Simulation summary

* HfEr2S5 in Pnma: r²SCAN hole-polaron mass m_pol 0.77 mₑ
* Ba2Cu3RhF12 in R-3m: HSE theoretical energy band gap 0.19 eV